PBEsol on HSE06 geometries gives the Sb(N) defect in wurtzite gallium nitride in P63mc (charge +1, spin 1/2, about C1 symmetry, nucleus: Ga with 3 N at 1.93 Å and 1 Sb at 2.40 Å, 2.4 Å from the atom with the most spin) (remark: the isotropic part lacks core polarization) an isotropic ⁶⁹Ga hyperfine coupling a of -30.8 MHz and an axial ⁶⁹Ga hyperfine coupling b (A∥ = a + 2b) of -1.76 MHz.